DFT (r2SCAN) predicts that Nb3N2 (space group P63/mmc) (NM calculation) has a formation enthalpy of -1.00 eV atom⁻¹. Measurements on Fe3O4 (Fd-3m) find a formation enthalpy of -1.655 eV/atom (magnetite, 298 K). DFT (PBE) predicts that inverse spinel Fe3O4 has a formation enthalpy of -1.26 eV atom⁻¹. DFT (r2SCAN) gives Li5ReO6 (space group C2/m) a formation enthalpy of -2.15 eV atom⁻¹. DFT (r2SCAN) predicts that CsMn(CN)3 (space group Fm-3m) has a formation enthalpy of -0.24 eV atom⁻¹.